{"formula": "orthorhombic AsGaIn2P2", "sg": "Imm2, #44", "xc": "DFT (PBE)", "conduction-band effective mass [m_e]": 0.03}
{"formula": "monoclinic ordered Hf0.75Zr0.25S2", "sg": "C2/m, #12", "case": "+1% [001] uniaxial strain", "xc": "rev-vdW-DF2", "remark": "doubtful", "conduction-band effective mass [m_e]": 0.57}
{"formula": "orthorhombic La4N2S3", "sg": "Pnnm, #58", "xc": "vdW-DF-cx", "conduction-band effective mass [m_e]": 0.93}
{"formula": "monoclinic Mg3S3SeZn", "sg": "Pm, #6", "xc": "r2SCAN meta-GGA", "conduction-band effective mass [m_e]": 0.23}